With CCSD(T)//ωB97X-D3(BJ), we obtain for the dissociation of gas-phase HSCH2CH2SH on electron capture into neutral H and a loose fragment complex of overall formula HSCHCH2SH⁻ (parent molecule: 1,2-ethanedithiol) (remark: not checked against measurements) a thermochemical threshold energy at 0 K of 1.52 eV.
Calculations on the gas-phase reaction e + GeFBr2 → GeFBr + Br⁺ + 2e with CCSD(T)//ωB97X-D3(BJ) (remark: not checked against measurements) yield a thermochemical threshold energy at 0 K of 12.93 eV.
With CCSD(T)//ωB97X-D3(BJ), we obtain for the dissociative attachment process e + InF2 → F + InF⁻ in the gas phase (remark: not checked against measurements) a thermochemical threshold energy at 0 K of 2.30 eV.
Calculations on the gas-phase dissociative electron attachment e⁻ + V(O)Me → VO + CH3⁻ with PBE0-D3(BJ)//ωB97X-D3(BJ) (remark: not checked against measurements) yield a thermochemical threshold energy at 0 K of 2.26 eV.